Simulation summary

| Compound | Symmetry | Theory | Remark | Result | expt. |
|---|---|---|---|---|---|
| Al1 As3 Ga1 In1 | P3m1, #156 | optB88-vdW | - | elastic constant C44 29.08 GPa; Poisson's ratio (Hill average) 0.258; Vickers hardness (empirical estimate) 4.925 GPa; longitudinal speed of sound in a polycrystal 4.624 km/s; transverse speed of sound in a polycrystal 2.640 km/s; elastic Debye temperature 295.6 K | - |
| Rh2 Sb1 | Fm-3m, #225 | GGA-PBEsol | - | elastic constant C44 52.17 GPa; Poisson's ratio (Hill average) 0.359; longitudinal speed of sound in a polycrystal 5.019 km/s; transverse speed of sound in a polycrystal 2.355 km/s; elastic Debye temperature 303.0 K | - |
| IrMn | P4/mmm | SevenNet-0 (machine-learned potential) | not the ground state | elastic constant C44 98.24 GPa; Poisson's ratio (Hill average) 0.328; longitudinal speed of sound in a polycrystal 4.537 km/s; transverse speed of sound in a polycrystal 2.295 km/s; elastic Debye temperature 325.9 K | - |
| Mg3 S2 Sn1 Te2 | P4/mmm, #123 | PET-OMat-S (machine-learned potential) | - | elastic constant C44 20.92 GPa; Poisson's ratio (Hill average) 0.260; longitudinal speed of sound in a polycrystal 4.403 km/s; transverse speed of sound in a polycrystal 2.506 km/s; elastic Debye temperature 285.1 K | - |
| CuAu-ordered GaAlN<sub>2</sub> | - | MACE-MPA-0 (machine-learned potential) | - | elastic constant C44 156.5 GPa | - |
| Ag1 Ba1 In2 Pd1 | I4mm, #107 | SevenNet-0 (machine-learned potential) | - | elastic constant C44 15.59 GPa; Poisson's ratio (Hill average) 0.393; longitudinal speed of sound in a polycrystal 3.027 km/s; transverse speed of sound in a polycrystal 1.272 km/s; elastic Debye temperature 142.7 K | - |
| Rh | Fm-3m | r2SCAN meta-GGA | - | elastic constant C44 194.5 GPa | C44 = 184 GPa (fcc, 300 K) |
| Br6 Cs2 Cu1 In1 | P4/mmm, #123 | SevenNet-l3i5 (machine-learned potential) | - | elastic constant C44 11.32 GPa | - |
| TiAs (titanium monoarsenide) | Fm-3m, #225 | GGA-PBEsol | - | elastic constant C44 40.85 GPa; Poisson's ratio (Hill average) 0.275; longitudinal speed of sound in a polycrystal 6.000 km/s; transverse speed of sound in a polycrystal 3.341 km/s; elastic Debye temperature 432.2 K | - |
| C4 Fe3 Ru1 | R3, #146 | PET-OMat-S (machine-learned potential) | - | elastic constant C44 100.8 GPa; Poisson's ratio (Hill average) 0.259; longitudinal speed of sound in a polycrystal 6.936 km/s; transverse speed of sound in a polycrystal 3.956 km/s; elastic Debye temperature 632.4 K | - |
| O9 Sr3 Ti2 Zr1 | P4/mmm, #123 | rigid-ion Morse (force field) | - | elastic constant C44 99.68 GPa | - |
| Co3 Ni1 Ru3 | R3m, #160 | MACE-MPA-0 (machine-learned potential) | - | elastic constant C44 112.5 GPa; Poisson's ratio (Hill average) 0.261; longitudinal speed of sound in a polycrystal 6.285 km/s; transverse speed of sound in a polycrystal 3.572 km/s; elastic Debye temperature 509.3 K | - |
| Ca2 Cd1 Se4 Zn1 | P4/mmm, #123 | GGA-PBE | - | elastic constant C44 22.31 GPa; Poisson's ratio (Hill average) 0.273; longitudinal speed of sound in a polycrystal 4.296 km/s; transverse speed of sound in a polycrystal 2.400 km/s; elastic Debye temperature 274.3 K | - |
| In2GaAlSe6 | R3 | GGA-PBEsol | - | elastic constant C44 16.26 GPa; Poisson's ratio (Hill average) 0.360; longitudinal speed of sound in a polycrystal 4.151 km/s; transverse speed of sound in a polycrystal 1.941 km/s; elastic Debye temperature 228.5 K | - |
| Hg1 Mg1 S2 | P-4m2, #115 | PET-MAD-S 1.6+D3(BJ) (machine-learned potential) | - | elastic constant C44 24.06 GPa; Poisson's ratio (Hill average) 0.376; longitudinal speed of sound in a polycrystal 3.997 km/s; transverse speed of sound in a polycrystal 1.784 km/s; elastic Debye temperature 207.9 K | - |
| Ni3 Pd1 | R-3m, #166 | MACE-MPA-0 (machine-learned potential) | - | elastic constant C44 79.54 GPa; Poisson's ratio (Hill average) 0.312; longitudinal speed of sound in a polycrystal 5.737 km/s; transverse speed of sound in a polycrystal 2.999 km/s; elastic Debye temperature 433.6 K | - |